Computed values

DFT-PBEsol gives an ordered Sr$_{0.2}$Ca$_{0.8}$S(100) slab [No. 12] (11.6 Å film) an ionization potential of 4.50 eV.

DFT-r2SCAN gives a Sc$_3$MoN$_4$(110) slab [No. 13] (7.9 Å film) an ionization potential of 2.68 eV.

DFT-HSE06 predicts that a BaSI(010) slab [No. 12] (9.5 Å film) has an ionization potential of 5.08 eV.

rVV10 predicts that a 2D slab of H$_3$CdSI$_3$ [No. 1] (4 layers) (remark: doubtful) has an ionization potential of 4.36 eV.

DFT-r2SCAN gives a plutonium oxide chloride(100) slab [No. 129] (7.9 Å film) an ionization potential of 3.08 eV.

BEEF-vdW gives an ordered GaAs$_{0.5}$Sb$_{0.5}$(100) slab [No. 4] (3.8 Å film) an ionization potential of 4.67 eV.

BEEF-vdW gives a Ba$_2$Au$_2$Sn(010) slab [No. 71] (6.4 Å film) an ionization potential of 3.15 eV.

DFT-HSE06 gives a two-dimensional (2D) nanosheet of rhombohedral MnC2O6 [R-3] (4-layer slab) an ionization potential of 8.98 eV.

TASK gives a hafnium germanate(100) slab [No. 113] (4.6 Å film) an ionization potential of 8.07 eV.

DFT-HSE06 predicts that a (100) thin film of CaBi$_2$F$_8$ (about 8 Å thick (on the ordered crystal's own axes), with Cl for the outermost F) has an ionization potential of 6.17 eV.

HSE12+SOC predicts that a SrTiN$_2$(100) slab [No. 129] (5.8 Å film) has an ionization potential of 4.06 eV.

DFT-HSE06 predicts that the (100) surface of SrAl2TiO6 [C2/c] (7.8 Å film) has an ionization potential of 8.05 eV.

HISS predicts that a Ga$_4$GeSb$_2$Te(100) slab [No. 121] (6.0 Å film) has an ionization potential of 5.18 eV.

DFT-HSE06 predicts that a CsTlTeSe$_2$(010) slab [No. 12] (8.1 Å film) has an ionization potential of 4.12 eV.

DFT-r2SCAN predicts that a plutonium(III) oxyfluoride(100) slab [No. 129] (3.9 Å film) has an ionization potential of 2.46 eV.

r2SCAN+D4 predicts that a Cs$_2$CaCl$_2$I$_2$(100) slab [No. 139] (13.5 Å film) has an ionization potential of 5.53 eV.